Calculated properties

formula; space group; functional; calculated band gap [eV]
orthorhombic ordered Cd0.5Hg0.5S; Pna21, orthorhombic; mTASK; 1.64